DFT results

Formula, Symmetry, Functional, Average volume per atom [A^3/atom]
In2CuNaTe4, "I-42m, no. 121", DFT (r2SCAN), 33.9